[DFT-r2SCAN] cubic cadmium(II) telluride, complex formed by a Te monovacancy and a P substitutional on Te (V(Te)–P(Te)), charge +1, Cs symmetry, local vibrational mode: the 2nd highest of 4 found about its light atoms: harmonic frequency = 313 cm⁻¹, ω_harm (64-site cell, 1 k-point) = 312 cm⁻¹